Calculated properties

When Pt3V2 (space group I4/mmm) is calculated with r2SCAN, the volume scaling exponent of the magnetic moment is 4.92 and the modulus of hydrostatic compression is 225 GPa.

We ran r2SCAN on Mn8WNb3 (space group P3m1) and found that its volume scaling exponent of the magnetic moment is 1.68 and its modulus of hydrostatic compression is 119 GPa.

We ran r2SCAN+U on V2NbO7 (space group Pa-3) and found that its volume scaling exponent of the magnetic moment is 0.55 and its modulus of hydrostatic compression is 87.1 GPa.

When RuFe4Nb (space group F-43m) is calculated with r2SCAN, the volume scaling exponent of the magnetic moment is 1.02 and the modulus of hydrostatic compression is 187 GPa.

When Mg3La5 (space group P4/mmm) is calculated with r2SCAN, the volume scaling exponent of the magnetic moment is 1.16 and the modulus of hydrostatic compression is 30.1 GPa.

When Mn4GeSe8 (space group F-43m) is calculated with r2SCAN, the volume scaling exponent of the magnetic moment is 0.44 and the modulus of hydrostatic compression is 46.3 GPa.

When GaNb6Sb (space group Pm-3) is calculated with r2SCAN, the volume scaling exponent of the magnetic moment is 1.56 and the modulus of hydrostatic compression is 174 GPa.

When Sr5Si3F (space group I4/mcm) is calculated with r2SCAN, the volume scaling exponent of the magnetic moment is 0.87 and the modulus of hydrostatic compression is 38.8 GPa.

We ran r2SCAN on CuMn4Zr5 (space group P4/mmm) and found that its volume scaling exponent of the magnetic moment is 0.86 and its modulus of hydrostatic compression is 87.9 GPa.

When Ti2In2MnS6 (space group C2/m) is calculated with r2SCAN, the volume scaling exponent of the magnetic moment is 0.06 and the modulus of hydrostatic compression is 36.7 GPa.

We ran r2SCAN on Nb3MnCa3N8 (space group R-3m) and found that its volume scaling exponent of the magnetic moment is 0.88 and its modulus of hydrostatic compression is 182 GPa.

When NbCrSe4 (space group P-6m2) is calculated with r2SCAN+rVV10, the volume scaling exponent of the magnetic moment is 0.51 and the modulus of hydrostatic compression is 33.4 GPa.

When TiVAl (space group C2/m) is calculated with r2SCAN, the volume scaling exponent of the magnetic moment is 1.38 and the modulus of hydrostatic compression is 120 GPa.

We ran r2SCAN on Pt2Pd5 (space group C2/m) and found that its volume scaling exponent of the magnetic moment is 3.77 and its modulus of hydrostatic compression is 202 GPa.

We ran r2SCAN on CoLa3 (space group Pnma) and found that its volume scaling exponent of the magnetic moment is 5.78 and its modulus of hydrostatic compression is 30.5 GPa.

When NiSrN (space group Pnma) is calculated with r2SCAN, the volume scaling exponent of the magnetic moment is 0.68 and the modulus of hydrostatic compression is 75.4 GPa.